Computed values

* S substituting for Ni at the Σ7 (321)[-111] symmetric tilt grain boundary in CsCl-type NiAl, one solute atom per 0.92 nm²: GGA-PBEsol (remark: not checked against measurements) solute binding energy at the most stable site relative to a substitutional site in bulk NiAl, negative if bound -1.44 eV